First-principles data

compound	symmetry	method	remark	resistivity ρ at 300 K [micro-ohm cm]	experiment
PbW4O12	Im-3m	r²SCAN	-	14.6	-
Ag3Zn5Al3	P3m1	r²SCAN	-	10.0	-
monoclinic AlZr$_{5}$Si$_{2}$N	C2/c, #15	PBEsol	-	115.2	-
MgPd5Te2	I4/mmm	PBEsol	-	37.2	-
trigonal Zr$_{11}$KN$_{12}$	P-3m1, #164	PBEsol	-	31.7	-
Nb3MoN4	P-6m2	r²SCAN	-	24.2	-
tetragonal WTa$_{9}$	P4/m, #83	r²SCAN	-	18.8	-
orthorhombic Bi$_{2}$NbHf	Amm2, #38	r²SCAN	-	94.3	-
trigonal Be$_{2}$ScC$_{2}$	P-3m1, #164	r²SCAN	-	11.3	-
ZrN	P63/mmc	r²SCAN	-	18.1	ZrN (fcc, Fm-3m): resistivity = 21 μΩ cm
rhombohedral Mg$_{9}$Sc$_{4}$N$_{3}$	R-3m, #166	r²SCAN	-	14.4	-
rhombohedral Hf$_{2}$B$_{2}$N	R-3m, #166	r²SCAN	-	10.7	-
orthorhombic NbTiB$_{4}$	Cmcm, #63	r²SCAN	-	6.0	-
tetragonal ZnW$_{2}$V$_{2}$Ti$_{2}$	I4/mmm, #139	r²SCAN	-	43.0	-
trigonal Sr$_{9}$O$_{7}$	P-3m1, #164	PBEsol	-	62.0	-
monoclinic WNbTi2C4	P2/m, #10	r²SCAN	-	34.7	-
trigonal AgHfMgB$_{3}$	P-3m1, #164	r²SCAN	-	11.4	-
orthorhombic HfMg$_{2}$B$_{6}$	Cmmm, #65	r²SCAN	-	9.3	-
orthorhombic GaPdHo	Pnma, #62	r²SCAN	-	41.0	-
Ti3CN2	Immm	PBEsol	-	13.4	-
tetragonal NiMgGe	P4/nmm, #129	r²SCAN	-	16.8	-
PaB4	P4/mbm	r²SCAN	-	20.4	-
rhombohedral WTaNa2O6	R-3, #148	r²SCAN	-	12.9	-
trigonal Zr$_{7}$Mg$_{2}$N$_{9}$	P-3m1, #164	r²SCAN	-	46.4	-
rhombohedral Sc$_{2}$AsSe	R-3m, #166	PBEsol	-	17.8	-
tetragonal K$_{8}$CsBr	I4/mmm, #139	r²SCAN	relaxed again to a volume 8% larger than its try's	9.6	-
hexagonal NbTiScB$_{6}$	P6mm, #183	r²SCAN	-	10.9	-
Sc3CuAl7Ge	Pmmm	r²SCAN	-	12.1	-
rhombohedral Ti$_{3}$B$_{2}$C$_{2}$	R-3m, #166	r²SCAN	-	9.1	-
orthorhombic Ni$_{2}$TcMoTa$_{2}$B$_{4}$	Pmm2, #25	r²SCAN	-	49.5	-
Ca2Mg2Cu6Zn9	R-3m	PBEsol	-	12.6	-
hexagonal Ni$_{6}$ErSi$_{4}$	P-6m2, #187	r²SCAN	-	25.0	-